DFT results

crystal & case & method & remark & result \\
\hline
O vacancy with 2 N in place of 2 O beside it near the interface of amorphous Al2O3 on bixbyite In2O3(001) & 0.0 Å into the bixbyite In2O3 from interface 1 & HSE06 & one site in one model & total spin magnetisation in charge state +3 1 Bohr magnetons; Hirshfeld spin on the main spin-bearing atom, N, q = +3 0.41 Bohr magnetons \\
Pt_ad on free-standing ML 2H-MoS$_2$ & - & HSE06 & such sites, shapes and spins missed their lab check & spin magnetic moment per supercell, charge state +1 1 Bohr magnetons; d$_{NN}$(Pt–S), q = +1 2.31 Å; Pt height above the top atomic layer in charge state +1 1.26 Å; Bader (QTAIM) charge of the Pt atom, q = +1 0.16 e; spin magnetic moment per supercell, charge state 0 0.0 Bohr magnetons; d$_{NN}$(Pt–S), q = 0 2.29 Å \\
N vacancy with added 2 F near the interface of Si3N4 on Si(001) & 0.1 Å into the Si from interface 1 & HSE06 & one site in one model & total spin magnetisation in charge state +1 0.00 Bohr magnetons \\
interstitial H near the interfaces of Hf$_{0.5}$Zr$_{0.5}$O$_2$ on an interfacial SiO$_2$ layer on Si(001) & 1.5 Å into the amorphous Hf0.5Zr0.5O2 from interface 3, the second interface of SiO2 with Hf0.5Zr0.5O2, bonded to 1 O at charge +1, bonded to 1 Hf at charge -1 & HSE06 & one site in one model & total spin magnetisation in charge state -1 0.00 Bohr magnetons; shortest bond distance from the H atom, to a neighbouring Hf, charge state -1 1.816 Å; IAO charge of the H atom, charge state -1 -0.29 e \\
a Ga dangling bond (backed by three N) with Si in place of the Ga near the interface of Si3N4 on the polar faces of GaN & 0.6 Å into the GaN from interface 1, the Ga face, (0001), of GaN against Si3N4 & HSE06 & one site in one model; the defect moves or rebonds away from this site; its depth differs with its charge & total spin magnetisation in charge state +2 0.00 Bohr magnetons; shortest bond distance from the Si atom, to a neighbouring N, charge state +2 1.744 Å; IAO charge of the Si atom, charge state +2 1.47 e \\
V_O with added S near the a-Al$_2$O$_3$/a-InGaZnO$_4$ interface & 1.2 Å into the amorphous Al2O3 from interface 1 & HSE06 & one site in one model & total spin magnetisation in charge state 0 0.00 Bohr magnetons; shortest bond distance from the S atom, to a neighbouring Al, charge state 0 2.198 Å; IAO charge of the S atom, charge state 0 -0.33 e \\
Si vacancy near the interface of SiO2 on Si(001) under 1.5% biaxial tension & 2.1 Å into the Si from interface 1, at a site bonded to 4 Si & HSE06 & one site in one model & total spin magnetisation in charge state -1 1 Bohr magnetons; shortest Si–Si internuclear distance across the vacancy with defect charge q = -1 2.50 Å; Hirshfeld spin on the main spin-bearing atom, Si, q = -1 0.57 Bohr magnetons \\
interstitial hydrogen near the Al$_2$O$_3$/Si(001) heterointerface & 7.9 Å into the Si from interface 2, the lower (001) face of Si against Al2O3, bonded to 2 Si at charge +1, bonded to 1 Si at charge -1 & HSE06 & one site in one model & total spin magnetisation in charge state +1 0.00 Bohr magnetons; shortest bond distance from the H atom, to a neighbouring Si, charge state +1 1.588 Å; IAO charge of the H atom, charge state +1 -0.14 e \\